Computed values

Compound & Space group & Case & Method & Computed widest gap in the density of states around EF [eV] & Computed energy of the lowest unoccupied state relative to the highest occupied state [eV] \\
\hline
rhombohedral BaSrNCl & No. 160 & Pb_Sr, 1 in 7 & AM05 & 1.766 & 1.766 \\
RbBr2Cl & P-1 & I substituting for Cl, 1 in 6 & HSE06 hybrid DFT & 3.102 & 3.102 \\
tetragonal In2Ga2AlSb5 & No. 119 & Zn_Ga, 1 in 6 & HSE06 hybrid DFT & 0.689 & 0.000 \\
orthorhombic Zn8S4Se3Te & No. 25 & neutral S_Se (site 2 of 2), 32-atom cell & r2SCAN meta-GGA & 1.405 & 1.405 \\